Formula & Space group & Case & Theory & Result \\
\hline
TiPt$_3$S$_8$ & P$\bar{3}$m1 & - & HSE06+D3(BJ) & computed maximum gap around the Fermi energy 0.239 eV; computed HOMO-LUMO energy gap ΔE$_{HL}$ 0.239 eV \\
(100) MgZn$_2$S$_2$Se surface & Imm2 & 3.9 Å film & r2SCAN meta-GGA & computed smallest valence-to-conduction band gap at the same k-point 3.299 eV \\
Fe$_3$Al$_2$Ge & P6$_3$/mmc & - & HSE06 hybrid DFT & computed E$_{gap}$ 0.0 eV \\
BaAg$_2$Zn$_2$ & I4/mmm & - & PET-MAD-S 1.6 (machine-learned potential) & c$_{44}$ 21.32 GPa; isotropic Poisson ratio (VRH) 0.332; aggregate compressional wave velocity V$_P$ 3.102 km s⁻¹; shear sound speed (polycrystalline) 1.556 km s⁻¹; elastic Debye temperature θ$_D$ 182.7 K \\